DFT results

| formula | case | method | remark | result |
|---|---|---|---|---|
| NH2/NH3-terminated AlN(0001), with NH2 on 3/4 and NH3 on 1/4 of the topmost Al atoms | reaction N-H* + MoCp2H2 → N-MoH2(C5H5)* + CpH (MoCp2H2 = bis(cyclopentadienyl)dihydridomolybdenum), simulation cell cross-section 1.00 nm² | r²SCAN+rVV10 | other bonds change too; the polar slab has an unscreened field | length of the new Mo-N bond in the product 2.28 angstrom |
| amorphous Si3N4 with 4.3 NH2 and 4.3 NH per nm² | reaction N-H* + MoCp2H2 → N-MoH2(C5H5)* + CpH (MoCp2H2 = bis(cyclopentadienyl)dihydridomolybdenum), 1.16 nm² cell | r²SCAN+rVV10 | its edge-sharing tetrahedra may be unusually reactive; one patch of a glass that a learned potential made; the slab has a lower form | length of the new Mo-N bond in the product 1.91 angstrom |
| hydroxylated α-cristobalite SiO2(101) with 4.9 single silanols per nm² | reaction O-MoCl4* + N2H4 → O-MoCl3(NHNH2)* + HCl (co-reactant's ligand exchange; following O-H* + MoCl5 → O-MoCl4* + HCl; the grafted Mo is bonded to one O of the surface), periodic surface cell, 1.63 nm² | r²SCAN+rVV10 | - | Mo-N bond length of the newly formed bond in the product 1.97 angstrom; H-O bond length of the newly formed bond in the product 0.96 angstrom |